Computed values

formula & space group & functional & result \\
\hline
BiNpO4(OH)2 & P-1 & DFT (r2SCAN) & effective mass of holes at an angle of 17° to [01−1] 1.0 m₀; effective mass of holes at an angle of 16° to [1−1−1] 1.7 m₀; hole mass 17° off the a-axis 6.4 m₀ \\
Sr2Zn7F18 & P-1, triclinic & DFT (r2SCAN) & effective mass of holes at 7° to the b-axis 6.2 m₀; effective mass of holes at an angle of 23° to [111] 10 m₀; effective mass of holes at an angle of 6° to [10−1] 16 m₀ \\
DyYN2 & P4/mmm, tetragonal & DFT (r2SCAN) & valence-band hole effective mass within the ab plane 0.48 m₀; mh* along c 0.50 m₀ \\
Ba3WO6 & P-1, triclinic & DFT (r2SCAN) & effective hole mass along a direction tilted 7° from the normal to the b–c plane 2.1 m₀; effective hole mass along a direction tilted 12° from the normal to the a–b plane 9.5 m₀; effective mass of holes at 13° to the b-axis 12 m₀ \\
SmDyEr2N4 & P2/m, monoclinic & DFT (r2SCAN) & mh* (∥ b) 0.46 m₀; effective mass of holes at an angle of 3° to [101] 0.48 m₀; effective mass of holes at an angle of 3° to [10−1] 0.52 m₀ \\
C10H13NaO9 & P-1, triclinic & r2SCAN+rVV10 & effective mass of holes at an angle of 18° to [1−10] 3.6 m₀; effective mass of holes at an angle of 17° to [110] 32 m₀ \\
C20H32Cl2CuN4O12 & P-1 & r2SCAN+rVV10 & effective mass of holes at an angle of 7° to [011] 8.6 m₀ \\
C16H14Br2S2 & P1, triclinic & r2SCAN+rVV10 & effective mass of holes at 11° to the b-axis 1.4 m₀; effective hole mass along a direction tilted 18° from the normal to the b–c plane 9.6 m₀ \\
Cs8As2Te & Immm, orthorhombic & r2SCAN+rVV10 & hole effective mass along a 1.3 m₀; mh* (∥ b) 2.0 m₀; mh* along c 7.3 m₀ \\
Zn2Ti2SnO7 & Cmcm, orthorhombic & DFT (r2SCAN) & mh* (∥ b) 1.7 m₀; mh* along c 1.9 m₀; hole effective mass along a 24 m₀ \\
C16H10O2S & P-1, triclinic & r2SCAN+rVV10 & effective mass of holes in the [01−1] direction 2.7 m₀; effective mass of holes at an angle of 11° to [011] 11 m₀ \\
MgAs2O6 & P-31m, trigonal & DFT (r2SCAN) & valence-band hole effective mass within the ab plane 11 m₀; mh* along c 1.6 m₀ \\
Hf2ZrSe6 & C2/m & r2SCAN+rVV10 & effective mass of holes at an angle of 19° to [10−1] 2.2 m₀; hole mass mh (⊥ to that direction) 0.26 m₀ \\
Sr3CrN3 & Cmcm, orthorhombic & DFT (r2SCAN) & mh* along c 2.2 m₀; hole effective mass along a 4.6 m₀; mh* (∥ b) 9.8 m₀ \\
Cs2PbCoBr6 & C2/m, monoclinic & r2SCAN+U+rVV10 & hole effective mass perpendicular to the ab plane 1.7 m₀; mh* (∥ b) 2.9 m₀; hole effective mass along a 3.1 m₀ \\
MgCoSiO4 & Pnma, orthorhombic & r2SCAN+U & mh* (∥ b) 2.4 m₀; hole effective mass along a 8.6 m₀; mh* along c 11 m₀ \\
C24H26Cr & P-1, triclinic & r2SCAN+rVV10 & effective mass of holes at an angle of 3° to [11−1] 6.7 m₀ \\
Cs2LiScAs2 & Ibam, orthorhombic & r2SCAN+rVV10 & hole effective mass along a 0.53 m₀; mh* along c 0.78 m₀; mh* (∥ b) 26 m₀ \\
GaGeS & R-3m, rhombohedral & r2SCAN+rVV10 & valence-band hole effective mass within the ab plane 0.26 m₀ \\
Cs2PbTeSe & P21/m, monoclinic & r2SCAN+rVV10 & mh* (∥ b) 0.46 m₀; hole mass 14° off the a-axis 3.3 m₀; effective hole mass along a direction tilted 14° from the normal to the a–b plane 5.2 m₀ \\
C9H9N3O6RbS2V & P-1, triclinic & r2SCAN+rVV10 & hole effective mass along a 2.8 m₀; effective mass of holes at an angle of 11° to [01−1] 28 m₀ \\
C9H11Cd2NO13 & P-1 & r2SCAN+rVV10 & effective mass of holes at an angle of 11° to [110] 2.7 m₀; effective mass of holes at an angle of 9° to [1−10] 5.8 m₀ \\
C12H10N10Zn & P-1 & r2SCAN+rVV10 & effective mass of holes at an angle of 25° to [110] 11 m₀; effective mass of holes at an angle of 8° to [1−10] 18 m₀; hole effective mass mh* at 16° from [001] 38 m₀ \\
Na3ZrV2Se6 & C2/m, monoclinic & DFT (r2SCAN) & mh* (∥ b) 2.0 m₀; hole mass 15° off the a-axis 2.4 m₀; effective hole mass along a direction tilted 15° from the normal to the a–b plane 5.7 m₀ \\